At the DFT-HSE06 level, a Sr_Hf-Cuᵢ pair in baddeleyite-type HfO₂ (charge 0, spin 1/2, about C1 symmetry, nucleus: Sr with 7 O at 2.27 to 2.48 Å, part of the defect, 3.04 Å from the atom with the most spin) (remark: the isotropic part lacks core polarization) shows a strontium-87 hyperfine tensor eigenvalue closest to zero of 0.64 MHz, a ⁸⁷Sr hyperfine principal value A_2 (ordered by magnitude) of 0.66 MHz and a ⁸⁷Sr A-tensor principal value A_3 (ordered by increasing magnitude) of 0.73 MHz.